DFT results

r²SCAN gives an O atom (bonded to 1 In and 3 Zn; 2.61 Å from the defect) at interstitial H (charge -1; as H on metal; nearest metals In at 1.8 Å, Zn at 2.4 Å, Zn at 2.5 Å, In at 2.8 Å and Zn at 3.0 Å) in amorphous In-Ga-Zn-O (In:Ga:Zn = 2:1:3) (remark: such values missed their lab check; a learned potential made the glass; usually not the lowest form at this charge; the sign means little, as η is near 1) a quadrupole coupling C_Q of ¹⁷O of -1.65 MHz and a field-gradient asymmetry η of 0.96. HSE06 on r2SCAN geometries gives an O atom (bonded to 1 In and 2 Ga at 1.92 to 2.04 Å) in amorphous In-Ga-Zn-O (In:Ga:Zn = 1:4:1) (non-defective cell, melt-quench realization 6) (remark: such values missed their lab check; a learned potential made the glass) a quadrupole coupling C_Q of ¹⁷O of 4.43 MHz. r²SCAN predicts that an O atom (bonded to 1 Ga and 3 Zn; to 1 Ga and 2 Zn without the defect; 3.22 Å from the defect) at interstitial H (charge -1; as H on metal; nearest metals Zn at 1.6 Å, Zn at 2.0 Å, Zn at 2.4 Å, Ga at 2.5 Å and Ga at 2.9 Å) in amorphous Ga-Zn oxide (Ga:Zn = 1:2) (remark: such values missed their lab check; a learned potential made the glass; usually not the lowest form at this charge; includes a lasting rearrangement of the glass) has a quadrupole coupling C_Q of ¹⁷O of 3.62 MHz and a field-gradient asymmetry η of 0.50. HSE06 on r2SCAN geometries gives an O atom (bonded to 1 In and 3 Zn at 1.96 to 2.35 Å) in a-In-Zn-O (cation ratio In:Zn = 1:5) (non-defective cell, melt-quench realization 6) (remark: such values missed their lab check; a learned potential made the glass) a quadrupole coupling C_Q of ¹⁷O of -1.68 MHz. LAK on r2SCAN geometries predicts that an O atom (bonded to 1 Ga and 2 Zn; to 2 Ga and 1 Zn without the defect; 3.28 Å from the defect) at an O vacancy holding two H (charge 0; as two H on metals; the missing O was bonded to 2 Ga and 1 Zn; nearest metals Ga at 1.8 Å, Zn at 2.0 Å, Zn at 3.0 Å, Zn at 3.1 Å and Ga at 3.2 Å) in amorphous Ga-Zn oxide (Ga:Zn = 1:1) (remark: such values missed their lab check; a learned potential made the glass; includes a lasting rearrangement of the glass) has a quadrupole coupling C_Q of ¹⁷O of -4.68 MHz. HSE06 on r2SCAN geometries predicts that an O atom (bonded to 1 In and 2 Ga at 1.86 to 2.18 Å) in a-In-Ga-O (cation ratio In:Ga = 1:5) (non-defective cell, melt-quench realization 8) (remark: such values missed their lab check; a learned potential made the glass) has a quadrupole coupling C_Q of ¹⁷O of 6.20 MHz. r²SCAN gives an O atom (bonded to 3 In; to 4 In without the defect; 3.80 Å from the defect) at an O vacancy holding two H (charge +2; as one H on metal and a hydroxyl; the missing O was bonded to 3 In; nearest metals In at 2.0 Å, In at 2.3 Å, In at 2.7 Å, Zn at 2.8 Å and In at 3.5 Å) in a-In-Zn-O (cation ratio In:Zn = 5:1) (remark: such values missed their lab check; a learned potential made the glass) a quadrupole coupling C_Q of ¹⁷O of 2.60 MHz and a field-gradient asymmetry η of 0.71. r²SCAN predicts that an O atom (bonded to 2 Ga and 1 Zn; 3.26 Å from the defect) at interstitial H (charge -1; as H on metal; nearest metals Ga at 1.7 Å, Ga at 1.8 Å, Zn at 2.7 Å, Zn at 3.0 Å and Ga at 3.1 Å) in amorphous Ga-Zn oxide (Ga:Zn = 2:1) (remark: such values missed their lab check; a learned potential made the glass; usually not the lowest form at this charge) has a quadrupole coupling C_Q of ¹⁷O of 5.98 MHz and a field-gradient asymmetry η of 0.40. HSE06 on r2SCAN geometries predicts that an O atom (bonded to 3 In and 1 Ga; 3.10 Å from the defect) at interstitial H (charge +1; as a hydroxyl; nearest metals In at 2.4 Å, In at 2.6 Å, In at 2.6 Å, In at 2.8 Å and In at 2.9 Å) in a-In-Ga-O (cation ratio In:Ga = 3:1) (remark: such values missed their lab check; a learned potential made the glass) has a quadrupole coupling C_Q of ¹⁷O of 1.69 MHz. r²SCAN predicts that an O atom (bonded to 1 In and 3 Zn at 1.96 to 2.06 Å) in amorphous In-Zn oxide (In:Zn = 1:2) (defect-free, quenched sample 4) (remark: such values missed their lab check; a learned potential made the glass; the sign means little, as η is near 1) has a quadrupole coupling C_Q of ¹⁷O of -2.20 MHz and a field-gradient asymmetry η of 0.93. HSE06 on r2SCAN geometries gives an O atom (bonded to 2 In, 1 Ga and 1 Zn; 3.04 Å from the defect) at an O vacancy (charge 0; the missing O was bonded to 1 In and 2 Ga; nearest metals Ga at 1.7 Å, Ga at 1.8 Å, In at 2.6 Å, In at 3.2 Å and Zn at 3.5 Å) in amorphous In-Ga-Zn-O (In:Ga:Zn = 2:3:1) (remark: such values missed their lab check; a learned potential made the glass) a quadrupole coupling C_Q of ¹⁷O of 3.93 MHz. r²SCAN gives an O atom (bonded to 1 In and 2 Zn; 3.79 Å from the defect) at interstitial H (charge -1; as a hydroxyl; nearest metals Zn at 2.5 Å, Zn at 2.6 Å, In at 2.7 Å, In at 2.8 Å and In at 2.9 Å) in a-In-Zn-O (cation ratio In:Zn = 2:1) (remark: such values missed their lab check; a learned potential made the glass; metals trap two of the electrons, and in HSE06 such forms are almost never as stable as charge +1; includes a lasting rearrangement of the glass) a quadrupole coupling C_Q of ¹⁷O of -2.43 MHz and a field-gradient asymmetry η of 0.23. LAK on r2SCAN geometries gives an O atom (bonded to 3 Ga; 2.42 Å from the defect) at interstitial H (charge +1; as a hydroxyl; nearest metals Ga at 2.4 Å, In at 2.6 Å, Ga at 2.7 Å, In at 2.7 Å and Ga at 2.8 Å) in a-In-Ga-O (cation ratio In:Ga = 2:1) (remark: such values missed their lab check; a learned potential made the glass) a quadrupole coupling C_Q of ¹⁷O of 4.92 MHz. HSE06 on r2SCAN geometries predicts that an O atom (bonded to 3 Ga at 1.89 to 1.90 Å) in a-In-Ga-O (cation ratio In:Ga = 1:2) (non-defective cell, melt-quench realization 6) (remark: such values missed their lab check; a learned potential made the glass) has a quadrupole coupling C_Q of ¹⁷O of 6.19 MHz. r²SCAN predicts that an O atom (bonded to 3 Ga; 2.56 Å from the defect) (the higher in coupling of 2 such) at an O vacancy holding one H (charge +1; as H on metal; the missing O was bonded to 3 Ga; nearest metals Ga at 1.7 Å, Ga at 2.1 Å, Ga at 2.3 Å, Ga at 3.3 Å and Ga at 3.3 Å) in amorphous Ga<sub>2</sub>O<sub>3</sub> (remark: such values missed their lab check; a learned potential made the glass) has a quadrupole coupling C_Q of ¹⁷O of 5.57 MHz and a field-gradient asymmetry η of 0.35. HSE06 on r2SCAN geometries predicts that an O atom (bonded to 3 In and 1 Ga at 1.89 to 2.30 Å) in a-In-Ga-O (cation ratio In:Ga = 1:1) (non-defective cell, melt-quench realization 5) (remark: such values missed their lab check; a learned potential made the glass) has a quadrupole coupling C_Q of ¹⁷O of 2.35 MHz. HSE06 on r2SCAN geometries gives an O atom (bonded to 1 In and 2 Zn; 1.91 Å from the defect) at interstitial H (charge -1; as a hydroxyl; nearest metals Zn at 2.5 Å, Zn at 2.5 Å, In at 2.6 Å, In at 2.9 Å and In at 3.1 Å) in a-In-Zn-O (cation ratio In:Zn = 1:1) (remark: such values missed their lab check; a learned potential made the glass; it may ionize in a larger cell; metals trap two of the electrons, and in HSE06 such forms are almost never as stable as charge +1; includes a lasting rearrangement of the glass) a quadrupole coupling C_Q of ¹⁷O of 3.53 MHz. LAK on r2SCAN geometries gives an O atom (bonded to 3 In; 2.99 Å from the defect) at an O vacancy holding one H (charge +1; as H on metal; the missing O was bonded to 3 In; nearest metals In at 2.1 Å, In at 2.3 Å, In at 2.5 Å, In at 3.1 Å and In at 3.2 Å) in amorphous In-Ga-Zn-O (In:Ga:Zn = 4:1:1) (remark: such values missed their lab check; a learned potential made the glass) a quadrupole coupling C_Q of ¹⁷O of 4.04 MHz. r²SCAN predicts that an O atom (bonded to 2 Ga and 1 Zn; 3.91 Å from the defect) at interstitial H (charge -1; as a hydroxyl; nearest metals Ga at 2.5 Å, Zn at 2.5 Å, Zn at 2.6 Å, Ga at 2.7 Å and In at 2.9 Å) in amorphous In-Ga-Zn-O (In:Ga:Zn = 1:3:2) (remark: such values missed their lab check; a learned potential made the glass; metals trap two of the electrons, and in HSE06 such forms are almost never as stable as charge +1; includes a lasting rearrangement of the glass) has a quadrupole coupling C_Q of ¹⁷O of 4.54 MHz and a field-gradient asymmetry η of 0.41. HSE06 on r2SCAN geometries gives an O atom (bonded to 1 In, 1 Ga and 2 Zn; 3.28 Å from the defect) at an O vacancy holding two H (charge 0; as two H on metals; the missing O was bonded to 2 In and 2 Zn; nearest metals In at 2.1 Å, Zn at 2.3 Å, In at 2.4 Å, Zn at 2.6 Å and Zn at 3.7 Å) in amorphous In-Ga-Zn oxide (In:Ga:Zn = 5:1:3) (remark: such values missed their lab check; a learned potential made the glass) a quadrupole coupling C_Q of ¹⁷O of -3.46 MHz. r²SCAN gives an O atom (bonded to 1 In and 2 Ga; 2.99 Å from the defect) at an O vacancy holding two H (charge 0; as two H on metals; the missing O was bonded to 1 In and 2 Ga; nearest metals Ga at 2.1 Å, In at 2.1 Å, Ga at 2.4 Å, Ga at 3.2 Å and In at 3.7 Å) in amorphous In-Ga-Zn oxide (In:Ga:Zn = 3:2:1) (remark: such values missed their lab check; a learned potential made the glass) a quadrupole coupling C_Q of ¹⁷O of 5.22 MHz and a field-gradient asymmetry η of 0.58. r²SCAN gives an O atom (bonded to 1 In and 3 Zn; 3.47 Å from the defect) at an O vacancy (charge 0; the missing O was bonded to 1 In, 1 Ga and 1 Zn; nearest metals Ga at 1.7 Å, Zn at 1.8 Å, Zn at 2.6 Å, In at 2.9 Å and Ga at 3.7 Å) in amorphous In-Ga-Zn oxide (In:Ga:Zn = 2:1:2) (remark: such values missed their lab check; a learned potential made the glass) a quadrupole coupling C_Q of ¹⁷O of -2.22 MHz and a field-gradient asymmetry η of 0.36. LAK on r2SCAN geometries predicts that an O atom (bonded to 3 In; 2.47 Å from the defect) at an O vacancy holding two H (charge 0; as two H on metals; the missing O was bonded to 1 In, 2 Ga and 1 Zn; nearest metals Ga at 1.7 Å, Zn at 1.8 Å, In at 2.2 Å, Ga at 3.1 Å and In at 3.7 Å) in amorphous In-Ga-Zn-O (In:Ga:Zn = 2:1:1) (remark: such values missed their lab check; a learned potential made the glass) has a quadrupole coupling C_Q of ¹⁷O of 5.20 MHz. r²SCAN predicts that an O atom (bonded to 3 In and 1 Zn; 2.56 Å from the defect) at interstitial H (charge +1; as a hydroxyl; nearest metals Zn at 2.4 Å, Zn at 2.4 Å, In at 2.7 Å, In at 2.9 Å and Ga at 3.0 Å) in amorphous In-Ga-Zn oxide (In:Ga:Zn = 3:1:1) (remark: such values missed their lab check; a learned potential made the glass) has a quadrupole coupling C_Q of ¹⁷O of -1.64 MHz and a field-gradient asymmetry η of 0.81.